## bismuth selenoiodide (BiSeI) [No. 62]
r2SCAN+D3(BJ) results
remark: doubtful
hole mass (harmonic mean over directions): 0.758 m_e

## tungsten molybdenum oxide WMoO₆, two-dimensional (2D) nanosheet
DFT-HSE06 results
theoretical smallest direct gap: 1.887 eV

## nickel hafnium oxide NiHfO₃ [No. 148]
AM05 results
remark: doubtful
hole mass (harmonic mean over directions): 7.274 m_e

## intermetallic RhBi₂ [No. 14], (001) plane strained biaxially by -1.5%
SevenNet-0 (machine-learned potential) results
energy relative to the unstrained cell: 3.877 meV/atom
mean in-plane stress, positive in tension: -1.521 GPa

## indium monoselenide (InSe) [No. 140], uniaxial strain ∥ [001]: -3%
DFT-r2SCAN results
mean transverse strain: 0.867 %

## Ga₂TeSe [No. 187], at a pressure of 3 GPa
PET-MAD-S 1.6+D3(BJ) (machine-learned potential) results
volume: 25.0 Å³/atom

## intermetallic Fe₂Co₃Pt₃ [No. 115]
DFT-PBE results
density: 13.81 g/cm³
mean distance to the nearest neighbour: 2.606 Å
lattice constant a: 3.744 Å
lattice constant c: 7.492 Å
mean distance from the Pt site to its 12 nearest neighbours: 2.661 Å

## CaCuP [P63/mmc], -1.5% biaxial strain in the (0001) plane
PET-MAD-S 1.6 (machine-learned potential) results
energy relative to the unstrained cell: 5.335 meV/atom
mean in-plane stress, positive in tension: -3.163 GPa